Calculated properties

1. clean MgO(100) surface, surface Mg atom (bonded to 5 O, and to N of the adsorbate; 0.2 Å above the adsorbate-free surface's top heavy atom; one of 3 alike) beside intact adsorbed Zr(NMe2)4, coverage 0.71 per nm²: HSE06 ΔSCF on r2SCAN+rVV10 geometries (remark: its lab check passed, but had no case like this) core-level Mg 2p3/2 binding-energy shift (relative to the substrate's own line) 0.41 eV